Simulation summary

La2Sn3O9 (No. 194)
functional: DFT-HSE06
magnetic moment per atom: 0.00 Bohr magnetons per atom

SrPd3In2 (No. 191)
functional: r²SCAN+rVV10
magnetic moment per atom: 0.00 Bohr magnetons per atom